Computed values

When a magnesium dopant on a silicon site paired with interstitial carbon (Mg<sub>Si</sub>–C<sub>i</sub>) in 4H-silicon carbide (#186) (4H, q = +1, Cs symmetry) is calculated with PBEsol at r2SCAN's lattice, the minimum C-C bond distance at the defect site is 1.516 Å and the mean separation of the defect's magnesium atom from 2 neighbouring carbon atoms is 1.906 Å.